- 180° domain wall on (010) in polar orthorhombic (Pca21) Hf<sub>0.964</sub>La<sub>0.018</sub>Ta<sub>0.018</sub>O<sub>2</sub>, tetragonal mode changing sign across the wall, no offset between polar layers, locally Pbca, one random occupation of a 168-site cell: HSE06 on r²SCAN+rVV10 geometries (remark: not checked against measurements) domain-wall energy -8 mJ/m²
- neutral complex [Zn(H<sub>3</sub>SiO<sub>4</sub>)<sub>2</sub>(H<sub>2</sub>O)<sub>3</sub>] in water, trigonal bipyramidal, singlet, ligand bound by 2 O, protonated at O ×6; ligand, in any protonation state: silicate: ωB97M-V/SMD//B3LYP-D4 with no outer waters lowest Wiberg bond order from Zn to the ligand's O 0.16, highest Wiberg bond order from Zn to the ligand's O 0.17, smallest Wiberg bond order among the Zn–OH2 bonds 0.10, largest Wiberg index between zinc and any aqua ligand 0.12
- gaseous La(SiH3)3⁺, doublet, rearranged, cation of: tris(silyl)lanthanum: ωB97X-D3(BJ) ZPVE 2.040 eV
- tetragonal (P42/nmc) HfO2 with Mg on 3.12% of the cation sites and compensating vacancies on 1.56% of the O sites, clamped to the polar phase's (111) plane at -1% biaxial strain, in its own lowest orientation, one quasi-random Hf31MgO63 cell: r²SCAN+rVV10 (remark: the tetragonal cell is distorted, and is tetragonal only on average) Z*(Mg), mean 2.26 e, Z*(Hf), mean 5.20 e, Z*(O), mean -2.60 e